DFT results

At the r2SCAN meta-GGA level, an In atom (bonded to 7 O; 2.75 Å from the defect) at interstitial H (charge +1; as a hydroxyl; nearest metals Zn at 2.2 Å, Zn at 2.4 Å, Zn at 2.7 Å, In at 2.7 Å and In at 2.9 Å) in a-InGaZnO4 (remark: not checked against measurements; a learned potential made the glass; without the cell's charged background, about 0.2 eV higher per unit of positive charge; with the core hole its sign may differ) shows an initial-state In 1s core-level shift (CLS) from the mean In binding energy in the defect-free film of 0.16 eV and an initial-state In 1s core-level binding energy shift relative to the same atom in the defect-free structure of 0.14 eV.